Crystal; Symmetry; Case; Method; Remark; Result; observed
CaY2In9; P4/mmm; Ag substituting for In (site 1 of 4), 1 in 18; MACE-MPA-0 (machine-learned potential); -; substitution energy 0.19 eV; -
L12 Ag3In; -; palladium-on-indium substitution (PdIn), 1 out of 8; r2SCAN+rVV10+SOC; doubtful: it includes the strain energy of another functional's geometry; substitution energy -0.24 eV; -
spinel Sn3N4; Fd-3m, #227; -; PBEsol; -; "theoretical Vickers hardness (Hv, empirical model) 14.85 GPa; longitudinal wave speed cL in a polycrystal 6.447 km/s; polycrystalline transverse sound velocity 3.646 km/s; Debye temperature from elastic wave velocities 510.6 K"; Vickers hardness = 11 GPa (γ, spinel)
InGa2Al2N5; I4mm; (110) surface, 8.6 Å film; HSE06; -; "mean nearest-neighbor separation 1.996 Å; height difference between the highest and lowest nuclei in the film 7.002 Å; shortest interatomic contact 1.912 Å"; -
trigonal Sr3HfFe2O9 (strontium hafnium iron oxide); P-3m1, #164; manganese-on-iron substitution (MnFe), 1 out of 6; r2SCAN+rVV10; doubtful: the cells may differ in a second way, such as a distortion that only some of them made, so their differences needn't come from the stated change; computed occupied-unoccupied gap 0.163 eV; -
MnFeAl2; -; (110) film, about 8 Å thick, with In for the outermost Al; vdW-DF-C09; -; magnetization M 0.96 μB per atom; -
tetragonal intermetallic MgZr2Al; P4/mmm, #123; neutral aluminum vacancy defect (VAl), 36-atom cell, μi = μi(pure element); HSE06; doubtful: it includes the strain energy of another functional's geometry; defect formation enthalpy ΔHf 3.52 eV; -
monoclinic intermetallic MgCoZn12(100) slab; C2/m, #12; 10.4-Å-thick slab; r2SCAN; -; E_surf 1.19 J m-2; -